When a neutral barium vacancy in BaTeI in C2/m (relative to the pure elements, supercell of 30 atoms) is calculated with optB88-vdW (remark: doubtful: it includes the strain energy of another functional's geometry), the E$_{form}$ is 5.35 eV.